Calculated properties

According to LDA on rescaled PBEsol geometries, a kink in the step along [1-10] on the (110) surface of Rh (space group Fm-3m) (calculated on vicinal (15 17 -3) with 10.1 Å wide terraces and a kink–kink distance of 8.0 Å, no reconstruction) (remark: the same calculation in r2SCAN+rVV10 missed its lab check; not converged with the slab's thickness or the k-mesh) has a mean thermal kink spacing x0 (independent-kink estimate, 25 °C) of 14000 nm, a mean thermal kink spacing x0 (independent-kink estimate, 200 °C) of 200 nm and a mean thermal kink spacing x0 (independent-kink estimate, 400 °C) of 23 nm.